formula; case; theory; remark; average bond distance of surface fluorine coordinated by 1 cation [Å]; average Bader charge q(F) at surface sites with 1 nearest-neighbour cation [e]; average metal–fluorine bond distance for surface F bonded to 2 cations [Å]; ⟨q_Bader⟩ of surface F_2c [e]; average metal–oxygen bond distance for surface O bonded to 3 cations [Å]; ⟨q_Bader⟩ of surface O_3c [e]
freestanding Hf0.5Zr0.5O2 membrane with (010) faces and 6 cation layers, derived from the monoclinic P21/c polymorph; hafnium planes alternating with zirconium planes, each surface having 2 oxygen atom(s) per 27 Å² cell replaced with 2 fluorine atoms apiece; r²SCAN+rVV10; not checked against measurements; 1.89; -0.66; 2.10; -0.73; 2.09; -1.30